Calculated properties

Q: What does HSE06 hybrid DFT give for B at the Si position neighboring vanadium at the Si position in 4H-CSi (remark: shallow levels aren't counted)?
A: The highest stable charge is 0 e and the lowest stable charge is -2 e.